DFT results

Compound	System	Method	Remark	TS energy vs. gas-phase reactant [eV]
reaction Ru(PhEt)(chd)* → Ru(PhEt)* + chd* on Ru(0001) precovered with 7.5 O per nm²	1.59 nm² cell, PhEt: ethylbenzene, chd: 1,3-cyclohexadiene	RPBE//rev-vdW-DF2	the path may rise further; any barrier to entering the layer is left out; only an estimate, as no saddle converged	2.08